First-principles data

formula & space group & case & functional & remark & result \\
\hline
Al(CH$_3$)$_3$ on Al-terminated Ni$_2$Al$_3$(10$\bar{1}$1) & - & - & rev-vdW-DF2 & this method missed its lab check; some starts fell apart, so it may be short-lived & chemisorption or physisorption energy (negative if bound) -1.17 eV; formation energy E$_f$ with respect to solid aluminum and gaseous CH$_4$ and H$_2$ 0.84 eV \\
fluorinated monoclinic HfO2(001), with 7.6 bridging F per nm² & - & surface Hf atom (bonded to 4 O and 2 F, and to O of the adsorbate; 1.0 Å below the adsorbate-free surface's top heavy atom) beside intact adsorbed RuO4, coverage 0.95 per nm² & r²SCAN ΔSCF on r²SCAN+rVV10 geometries & its lab check passed, but had no case like this; one of several forms of this termination; the surface is metastable, as it has a lower form; less sure for a transition metal in a compound & binding energy offset of the hafnium 4f7/2 photoemission peak from the substrate's own peak 0.14 eV; initial-state contribution to the Hf 4f7/2 core-level shift relative to the substrate peak -0.11 eV; Hf 4f7/2 final-state shift vs. the substrate line 0.25 eV \\
ordered Ga$_{0.5}$Al$_{0.5}$Sb & P$\bar{4}$m2 & Ge at the Al position, ordered phase of the alloy, optimal growth conditions for incorporation, chemical potentials of 0 eV (Ge) and -0.48 eV (Al) relative to their elemental references & r²SCAN+rVV10 with HSE06 band edges + a hydrogenic model with r²SCAN's band mass & not converged with the cell's size; not checked against measurements & defect formation energy of the 0 charge state for E$_F$ at the valence band edge 1.02 eV \\
oxidative attack of aqueous H$_2$O$_2$ on the Si–C bond of the Si(OH)$_2$F-CH$_3$ cluster used to model a low-κ organosilicate & - & reactants plus 3 explicit H2O, etchant conc. 1 M, multistep oxidative route & DLPNO-CCSD(T)/CBS//B3LYP-D4 plus ωB97M-V/SMD solvation & this method missed its lab check; in ωB97M-V/SMD it lies below a neighboring minimum, so is no barrier from that side & Gibbs free energy of the first transition state (Si-O bond formation and H transfer) relative to the separated reactants at 25 °C 70.5 kJ/mol \\
bond scission in SiH$_3$N(CH$_3$)$_2$* to give N(CH$_3$)$_2$* and SiH$_3$* on Si-terminated Mo$_3$Si(110) with a pre-existing Cl adlayer of 8.9 atoms per nm² & - & supercell area of 1.35 nm² & harmonic transition-state theory on r²SCAN+rVV10//rev-vdW-DF2 & the same calculation in rev-vdW-DF2 missed its lab check on clean surfaces' barriers; the surface itself rearranges; the layer rearranges into a higher form than its reference, and a lower one may exist; may be too fast, as any rise to the separated fragments isn't counted & log10 of the forward rate constant in s⁻¹ at 200 °C -25.0; log10 of the forward rate constant in s⁻¹ at 300 °C -18.9; log10 of the forward rate constant in s⁻¹ at 400 °C -14.7; log₁₀ of the reaction probability per gas-surface collision at 300 °C, without blocking by the layer -30.9 \\
gaseous BrCl & - & name: bromine monochloride & binary-encounter-Bethe (BEB) theory on G0W0 levels//ωB97X-D3(BJ) & not checked against measurements & peak position of the electron-impact ionization cross section 65 eV \\
ZB GaAs & - & vacancy-mediated Se diffusion on the As sublattice, path: the lowest for long-range travel, charge +2 & r²SCAN & the pair may not be bound; a rival form or path lies close; this method missed its lab check & migration energy E$_m$ at ΔV/V$_0$ = -1.5% (hydrostatic) 2.330 eV; migration energy E$_m$ at ΔV/V$_0$ = +1.5% (hydrostatic) 2.202 eV; activation energy for migration in the most favorable orientation, (001) biaxial strain of -2% 2.075 eV; activation energy for migration in the most favorable orientation, (001) biaxial strain of +2% 2.027 eV; lowest migration barrier over all orientations with uniaxial stress along [110] giving -1% strain 2.280 eV; lowest migration barrier over all orientations with uniaxial stress along [110] giving +1% strain 2.185 eV \\
a free-standing (001) film of 6 cation layers cut from tetragonal (P42/nmc) Hf0.5Zr0.5O2 & - & indexed on a 3.6 × 3.6 × 5.2 Å cell, Hf and Zr in alternate planes, with 1 HF taken up on each face per 26 Å² cell & one-shot HSE06 on r²SCAN+rVV10 orbitals and geometries & not checked against measurements; the film left that phase as it relaxed, and what it became depends on the search & surface excess energy per unit area relative to the parent crystal and gaseous HF at 0 K, averaged over both sides -0.236 J/m2; formation energy relative to monoclinic P21/c bulk and gas-phase HF at 0 K 62.5 meV per cation \\
gas-phase reaction AlCl₃ + CH₃CH₂OH → Al(CH₃CH₂O)Cl₂ + HCl & - & - & ωB97X-D3(BJ) & - & ΔS$_r$(T = 298 K, P = 1 bar) -5.9 J/(mol K); ZPE contribution to the enthalpy of reaction -10.0 kJ/mol \\
thin-film GaN(0001) capacitor (wurtzite phase, SrO-terminated SrNbO$_3$(001) electrodes, short-circuited) & - & 8 cation planes thick, cubic perovskite SrNbO3 strained to fit the film, abrupt single-domain model, at the interface that the polarization points toward & r²SCAN+rVV10 & not checked against measurements; an electrode reconstructed & number of contacts per unit area between film Ga and electrode Sr atoms 10.1 per nm²; closest Ga(film)···Sr(electrode) contact 3.31 Å; average Ga(film)–Sr(electrode) bond length 3.42 Å \\
the gas-phase ligand exchange HfH(CH3O)3 + BH3 → HfH2(CH3O)2 + BH2OCH3 & - & - & collision-limit rate theory on r²SCAN-D4//ωB97X-D3(BJ) & not checked against measurements; no saddle was found, and the real rate may be far lower; the pair may be trapped as a complex & upper bound on log10(k$_∞$/cm³ molecule⁻¹ s⁻¹) at 100 °C -12.2; upper bound on log10(k$_∞$/cm³ molecule⁻¹ s⁻¹) at 200 °C -11.2; upper bound on log10(k$_∞$/cm³ molecule⁻¹ s⁻¹) at 300 °C -10.5; upper bound on log10(k$_∞$/cm³ molecule⁻¹ s⁻¹) at 400 °C -10.0 \\
the reaction AlH(CH3)2Cl* + Cu* → Al(CH3)2Cl* + CuH* on Al/Cu-terminated θ-CuAl2(101) & - & - & rev-vdW-DF2 & the saddle has no imaginary mode on a rigid slab & d$_{TS}$(Al-H), breaking bond 2.46 Å; H-Cu separation at the saddle point for the nascent bond 2.19 Å; net atomic Bader charges summed over the adsorbate in the transition state -1.57 e; change in forward activation energy on including zero-point energy -0.02 eV \\